Calculated properties

We ran r2SCAN+rVV10 on the etch step *Ga + *OH + HF(g) + HF(g) → *Ga-F + HF(g) + H2O(g) (HF turning OH into H2O, with a second HF as the proton's relay) on beta-Ga$_2$O$_3$(010) bearing 5.8 terminal OH/nm² and 5.8 bridging OH/nm² (1.37 nm² surface cell) (remark: not checked against measurements; a better way to the gas may need less; a higher saddle may lie on the way; the saddle covers only a later part of the step) and found that its overall barrier (largest rise from any state to a later one, desorption included) is 2.18 eV.
We ran rev-vdW-DF2//r2SCAN+rVV10 on the reaction O-In(acac)2* + H2O → O-In(OH)(acac)* + Hacac (co-reactant's ligand exchange; following O-H* + In(acac)3 → O-In(acac)2* + Hacac; the grafted In is bonded to one O and one OH of the surface) on α-cristobalite SiO$_2$(101) with a single-silanol surface concentration of 4.9 × 10¹⁴ cm⁻² (1.63 nm² supercell) (remark: r2SCAN+rVV10 missed its lab check on barriers; a higher saddle may lie on the way; a lower path may exist; the path ends above the lowest product, and the step's own rise may be far lower) and found that its overall barrier (largest rise from any state to a later one, desorption included) is 2.11 eV.